| crystal | symmetry | system | functional | remark | result |
|---|---|---|---|---|---|
| amorphous In-Ga-Zn-O (In:Ga:Zn = 4:2:3) | - | O atom (neighbours Ga at 1.86 Å (which has 4 O), Ga at 1.90 Å (4 O), In at 2.18 Å (5 O); 2.46 Å from the defect) at an O vacancy (charge 0; the missing O was bonded to 3 In; nearest metals In at 1.6 Å, In at 2.0 Å, In at 2.2 Å, Ga at 3.0 Å and Zn at 3.2 Å), 1 eV broadening, energies calibrated against the measured ZnO peak | r2SCAN with half a core hole | not checked against measurements; a learned potential made the glass | peak cross-section of the O K-edge absorption (1st of 3 peaks) 0.99 Mb; peak cross-section of the O K-edge absorption (2nd of 3 peaks) 1.25 Mb; peak cross-section of the O K-edge absorption (3rd of 3 peaks) 0.43 Mb |
| the intermediate in the aqueous cleavage of the Si-O bond of Si(OH)3-OAl(OH)3⁻ (a cluster model of a silicate of Al) by water | - | 3 further explicit waters, in pure water, associative path; at this point: adduct | ωB97M-V/SMD//B3LYP-D4 | - | Si-O Wiberg bond order (bond to the leaving group) 0.40; intrinsic atomic orbital charge on the central Si 1.87 e; intrinsic atomic orbital charge on the leaving O -0.88 e |
| Cu | Fm-3m, no. 225 | free-standing [110] nanowire (d = 0.48 nm), 4-atom repeat unit | PBEsol on rescaled r2SCAN geometries | not checked against measurements | excess energy over the bulk crystal (0 K) 1.118 eV/atom; excess energy per nominal surface area (0 K) 1.89 J/m² |
| cuprite (Cu2O) | - | Ba replacing Cu | DD-RSH-CAM | a further charge may be stable; this method missed its lab check | highest stable charge 1 e; lowest stable charge 0.00 e |
| CH2OH* decomposition to CH2* + OH* on an Ni-terminated δ-Ni2Si(100) slab with axes labelled so that b < a < c | - | - | harmonic transition-state theory on optB88-vdW//rev-vdW-DF2 | the same calculation in rev-vdW-DF2 missed its lab check on barriers | log10 of the forward rate constant in s⁻¹ (200 °C) 8.7; log10 of the forward rate constant in s⁻¹ (300 °C) 9.5; log10 of the forward rate constant in s⁻¹ (400 °C) 10.1; log10 of the backward rate constant in s⁻¹ (300 °C, per site at unit coverages) 2.5 |
| tetragonal (P42/nmc) Hf0.5Zr0.5O2 with Ge on 6.25% of the cation sites | - | clamped to the polar phase's (111) plane at -2% biaxial strain, in its own lowest orientation, one quasi-random Hf15Zr15Ge2O64 cell | DFT (PBEsol) | the same calculation in r2SCAN+rVV10 missed its lab check; the tetragonal cell is distorted, and is tetragonal only on average | energy relative to the polar Pca21 film -25.1 meV per formula unit |
| isolated B⁰–Cr⁰ atom pair | - | lowest state found, E(AB) − E(A) − E(B) | scalar-relativistic r2SCAN | not checked against measurements | interaction energy (1.4 Å apart) 1.121 eV; interaction energy (1.5 Å apart) 0.098 eV; interaction energy (1.6 Å apart) -0.530 eV |
| the gas-phase ion-pair formation e⁻ + RhOCl → RhCl⁺ + O⁻ + e⁻ | - | - | CCSD(T)//ωB97X-D3(BJ) | not checked against measurements; some of this molecule's thresholds have a large triples correction | thermochemical threshold energy at 0 K 11.52 eV |
| an isolated pair of neutral Be and Br atoms | - | lowest electronic state found, classical scattering by the repulsive part of the potential, Br striking Be at rest, by laboratory energy | scalar-relativistic r2SCAN | not checked against measurements | nuclear stopping cross section (at 987 eV) 393 eV Å²; nuclear stopping cross section (at 2960 eV) 597 eV Å²; nuclear stopping cross section (at 9866 eV) 854 eV Å²; nuclear stopping cross section (at 29599 eV) 974 eV Å² |
| 2H-WSe2 | P63/mmc, no. 194 | Ag replacing W | HSE06 hybrid DFT | - | distance from the Ag atom to its nearest neighbour, Se (charge +1) 2.60 Å; displacement of the Ag atom from the lattice site (charge +1) 0.29 Å; distance from the Ag atom to its nearest neighbour, Se (charge 0) 2.55 Å; displacement of the Ag atom from the lattice site (charge 0) 0.45 Å; distance from the Ag atom to its nearest neighbour, Se (charge -1) 2.59 Å; displacement of the Ag atom from the lattice site (charge -1) 0.40 Å |
| amorphous InGaZnO4 | - | Zn atom (bonded to 4 O and 1 H; to 4 O without the defect; 1.83 Å from the defect) at interstitial H (charge -1; as H on metal; nearest metals Ga at 1.6 Å, Zn at 1.8 Å, Ga at 2.9 Å, In at 3.0 Å and Ga at 3.2 Å) | LAK on r2SCAN geometries | such values missed their lab check; a learned potential made the glass; usually not the lowest form at this charge; the sign means little, as η is near 1 | quadrupole coupling C_Q of ⁶⁷Zn 19.5 MHz |
| interstitial C at the Σ5 (210)[001] symmetric tilt grain boundary in fluorite NiSi2 | - | one solute atom per 1.30 nm² | DFT (PBEsol) | not checked against measurements; the cut leaves faces that lie above the crystal's plain ones | Rice-Wang change in the work of separation per solute atom (negative if embrittling) (solute at its most stable site on either fracture surface) 0.24 eV |
| hydroxylated anatase TiO2(001) surface (4.7 terminal OH/nm²) | - | surface O atom (bonded to Ti, and to Mo of the adsorbate; 0.3 Å above the adsorbate-free surface's top heavy atom) beside the adsorbed product of the step O-H* + MoO2Cl2 → O-MoO2Cl* + HCl, areal coverage of 0.78 per square nanometer | HSE06 ΔSCF on r2SCAN+rVV10 geometries | its lab check passed, but had no case like this; the real surface's full reconstruction is left out; the product may have lower forms | core-level O 1s binding energy (from the vacuum level of the adsorbate-free surface, calibrated to one measured line) 536.24 eV; core-level O 1s binding-energy shift (relative to the substrate's own line) 0.48 eV |
| one Bi atom on suspended single-layer 1H-MoS2 containing one Mo vacancy | - | - | HSE06+rVV10 on r2SCAN+rVV10 geometries | not checked against measurements; assumes that the spin changes freely; leaving the opening costs more | barrier to pass through the sheet from its deepest site 2.08 eV |
| O-site F dopant in amorphous InGaZnO (In/Ga/Zn = 1/3/6) | - | first shell of the O site before the defect is introduced: Ga at 1.79 Å, Zn at 1.90 and 2.00 Å | HISS | a learned potential made the glass; not checked against measurements; one site in one model; a lower form of another sort isn't counted | transition level below conduction band (+1/-1) -0.13 eV |
| F adatom on Ir(111) precovered with 7.8 O atoms per nm² | - | slab area 1.03 × 10⁻¹⁴ cm² per cell | optB88-vdW//rev-vdW-DF2 | the same calculation in rev-vdW-DF2 missed its lab check on clean surfaces | adsorption energy (negative if bound) -3.24 eV; change in adsorption energy from the clean surface (positive if weaker) 0.37 eV |
| adatom on Ru(0001) | - | reaction RuCl2(CO)2* + CO(g) → RuCl2(CO)3* at the added Ru atom (originally bonded to 3 Ru), periodic surface cell, 1.57 nm² in area | rev-vdW-DF2//r2SCAN+rVV10 | not checked against measurements; a ligand lies nearer to the terrace than to the adatom; a state may be metastable; its electronic state is in doubt | reaction energy of the ligand's uptake -1.35 eV |
| gaseous CrH2 | - | name: chromium dihydride | ωB97M-V//ωB97X-D3(BJ) | spin-contaminated | change in the cation's energy on relaxing from the neutral's geometry (the cation is rearranged) -2.43 eV |
| the reaction TiCl4* + SiCl3* → TiCl3* + SiCl4* on Si-terminated C49-TiSi2(021) (axes a < c < b) | - | - | RPBE//rev-vdW-DF2 | the path may rise further; only an estimate, as no saddle converged; further bonds break past the saddle; the top lies below the separated reactants or products | activation barrier from the separately adsorbed reactants 0.23 eV |
| baddeleyite (ZrO2) | - | F–N complex (F_O–N_O), energetically preferred configuration in each charge state | DD-r2SCAN | not checked against measurements | lowest principal value of the elastic dipole (positive if it expands the crystal) (charge 0) 0.2 eV; middle principal value of the elastic dipole (positive if it expands the crystal) (charge 0) 2.1 eV; highest principal value of the elastic dipole (positive if it expands the crystal) (charge 0) 5.4 eV |
| gas-phase dissociation SiMe2(NC4H8)⁻ → SiMe(NC4H8)⁻ + CH3 | - | ligand: pyrrolidino | ωB97M-V//ωB97X-D3(BJ) | not checked against measurements | dissociation energy at 0 K 3.09 eV |
| gaseous S(OEt)2 | - | - | PBE0-D3(BJ) | - | dipole moment 1.53 D; HOMO energy -6.22 eV; theoretical HOMO-LUMO gap 6.07 eV; zero-point energy 373.5 kJ/mol; standard entropy at 298 K 394 J/(mol K); harmonic wavenumber of the strongest infrared band 1062 cm-1 |
| amorphous In-Ga-Zn oxide (In:Ga:Zn = 5:1:3) | - | In atom (bonded to 6 O; to 5 O without the defect; 3.84 Å from the defect) at an O vacancy (charge 0; the missing O was bonded to 4 In; nearest metals In at 1.7 Å, In at 1.9 Å, In at 2.1 Å, In at 2.6 Å and Zn at 3.2 Å) | r2SCAN meta-GGA | such values missed their lab check, which had only other elements; a learned potential made the glass; it may ionize in a larger cell | quadrupole coupling C_Q of ¹¹⁵In -159 MHz; field-gradient asymmetry η 0.33 |
| hydroxylated monoclinic HfO2(-111), with 2.3 terminal OH and 2.3 bridging OH per nm² | - | band of the Hf-Cl stretch of Cl bonded to Hf (mixed with the skeletal bend at Hf bonded to three Cl and three O; skeletal bend at Hf bonded to Cl and six O; one mode per cell) at the reacting site before the step O-HfCl3* + H2O → O-HfCl2(OH)* + HCl (earlier: HfCl4 binds at O-H and loses Cl as HCl), 1.3 nm² cell | r2SCAN+rVV10 | such values missed their lab check in r2SCAN+rVV10; less sure, as it couples to atoms that were held | harmonic wavenumber 360 cm-1; harmonic wavenumber with D in place of H 358 cm-1 |
| amorphous SiO2 with 4.1 OH per nm² | - | reaction O-[C3H9Si]* + Ru(acac)2(CO)2 → O-Ru(acac)(CO)2* + [C3H9Si]acac (Ru(acac)2(CO)2 = bis(acetylacetonato)dicarbonylruthenium) at a full inhibitor layer of (dimethylamino)trimethylsilane (bound by SiMe3(NMe2) + H* → SiC3H9* + C2H7N; 2.8 per nm²), less one molecule per cell,, 1.45 nm² cell | optB88-vdW//r2SCAN+rVV10 | not checked against measurements; a higher saddle may lie on the way; crowded by its periodic images; one patch of a glass that a learned potential made; the slab has a lower form | activation barrier (from the adsorbed state) 3.00 eV |
| gaseous ZnCl(NMe2) | - | name: chloro(dimethylamido)zinc | ωB97X-D3(BJ) | - | zero-point energy 2.261 eV |
| CaF2 | Fm-3m | Sn on Ca's site | HSE06 hybrid DFT | - | distance from the Sn atom to its nearest neighbour, F (charge -4) 2.40 Å; displacement of the Sn atom from the lattice site (charge -4) 0.86 Å |
| gas-phase reaction MoOCl3 + NH3 → MoOCl2(NH2) + HCl | - | - | CCSD(T)//PBE0-D3(BJ) | not checked against measurements; the barrier from the reactants' complex may be much higher | activation enthalpy at 298 K (one step, from separated reactants) 32.8 kJ/mol |
| bare monoclinic WO3(001) | - | ordered monolayer of the thiol C4H10S (R-SH → RS* + H*, R = butyl, H* on a surface anion), 1.84 molecules per nm², 1 per cell | rev-vdW-DF2 | not checked against measurements; protons moved, so the layer isn't quite the equation's product | reaction energy per molecule (from the uncoated surface and the gas, negative if favourable) -1.15 eV; reaction energy per area (from the uncoated surface and the gas, negative if favourable) -2.1 eV/nm² |
| bare Mo(110) versus amorphous Si3N4 with 4.3 NH2 and 4.3 NH per nm² | - | initial uptake of MoO2Br2 after the inhibitor aniline (100 Pa; a layer with a one-molecule gap in each cell wherever it stays), precursor at 10 Pa | transition-state theory on optB88-vdW//r2SCAN+rVV10 (no better than guessing on published processes) | r2SCAN+rVV10 missed its lab check on sticking probabilities; first steps on ideal surfaces, not a film's selectivity; one patch of a glass that a learned potential made; the slab has a lower form; this approach missed its lab check on selectivity; uptake on Mo(110) may be too high | log10 of the uptake rate on Mo(110) over that on Si3N4 (250 °C) 0.0; log10 of the uptake rate on Mo(110) over that on Si3N4 (400 °C) 0.0; log10 of the uptake rate on Mo(110) over that on Si3N4 (550 °C) 0.1 |
| amorphous In-Ga-Zn-O (In:Ga:Zn = 3:1:1) | - | O atom (bonded to 4 In; 3.88 Å from the defect) at interstitial H (charge -1; as a hydroxyl; nearest metals Zn at 2.5 Å, Ga at 2.5 Å, Zn at 2.5 Å, In at 2.6 Å and In at 2.8 Å) | HSE06 on r2SCAN geometries | such values missed their lab check; a learned potential made the glass; it may ionize in a larger cell; metals trap two of the electrons, and in HSE06 such forms are almost never as stable as charge +1; includes a lasting rearrangement of the glass | quadrupole coupling C_Q of ¹⁷O 3.38 MHz |
| a shorted capacitor of polar (Pca21) Hf0.5Zr0.5O2 (001) between Ti-ended TiN(111) electrodes | - | 8 cation planes thick, ordered alloy, rock-salt TiN strained to fit the film, abrupt single-domain model, polarization counted from cubic fluorite, with 1 O added for each outermost cation at its top interface | PBEsol with a finer k-mesh on r2SCAN+rVV10 geometries | not checked against measurements | energy difference between the polarities (polarized up minus down) -0.15 J/m² |